Simulation summary

crystal	space group	theory	slope of ln(magnetic moment) vs. ln(volume)	K [GPa]
Mg4MnAu5	P4/mmm	r2SCAN meta-GGA	0.23	96.9